According to AM05, 2H-SiC [P63mc] (+2.4% biaxial strain in the (10-10) plane) has a lowest ω_opt(Γ) (< 0 if imaginary) of 251.8 cm-1.

According to PBE+D3(BJ), SSeSn [P-3m1, no. 164] (biaxial ε∥ = +1.5%, (0001) plane) has a lowest ω_opt(Γ) (< 0 if imaginary) of 29.43 cm-1.

At the SevenNet-0 (machine-learned potential) level, LiBiO3 [R-3c] (on the lattice of LiNbO3) shows a lowest ω_opt(Γ) (< 0 if imaginary) of -243.9 cm-1.

At the r2SCAN level, ThRu2 [Fd-3m] shows a lowest ω_opt(Γ) (< 0 if imaginary) of 19.15 cm-1.

At the CHGNet 0.3.0 (machine-learned potential) level, Al3GaN4 [P-43m, no. 215] (pressure: 16 GPa) shows a lowest ω_opt(Γ) (< 0 if imaginary) of 213.8 cm-1.

According to PBEsol, BGaP2 [R3m, no. 160] has a lowest ω_opt(Γ) (< 0 if imaginary) of 124.0 cm-1.

At the MACE-MPA-0 (machine-learned potential) level, Ta2Si [I4/mcm] (+2% biaxial strain in the (100) plane) shows a lowest ω_opt(Γ) (< 0 if imaginary) of 84.92 cm-1.

According to PBE+D3(BJ), S3SeZr2 [P3m1, no. 156] has a lowest ω_opt(Γ) (< 0 if imaginary) of 32.26 cm-1.

According to MACE-MPA-0 (machine-learned potential), MoTaNbC3 [P3m1] has a lowest ω_opt(Γ) (< 0 if imaginary) of -47.63 cm-1.

At the RPBE level, BaIn2P2 [P63/mmc, no. 194] shows a lowest ω_opt(Γ) (< 0 if imaginary) of 29.54 cm-1.

At the PBEsol level, Al2N5Sc3 [Immm, no. 71] shows a lowest ω_opt(Γ) (< 0 if imaginary) of 142.3 cm-1.

At the SevenNet-0 (machine-learned potential) level, MoB2 [P63/mmc] shows a lowest ω_opt(Γ) (< 0 if imaginary) of 74.49 cm-1.

At the PBE level, Ge2O8SiSn [Pmmm, no. 47] (+1.5% (001) biaxial strain, out-of-plane dimension fixed) shows a lowest ω_opt(Γ) (< 0 if imaginary) of 105.5 cm-1.

According to MACE-MPA-0 (machine-learned potential), Au3Co3Ru2 [P4mm, no. 99] has a lowest ω_opt(Γ) (< 0 if imaginary) of 63.38 cm-1.

According to PET-OMAD-S (machine-learned potential), Al2Ga [P-3m1, no. 164] has a lowest ω_opt(Γ) (< 0 if imaginary) of 82.82 cm-1.

According to PET-OMat-S (machine-learned potential), CdCu3Mg2Sb4 [P-42m, no. 111] has a lowest ω_opt(Γ) (< 0 if imaginary) of -27.18 cm-1.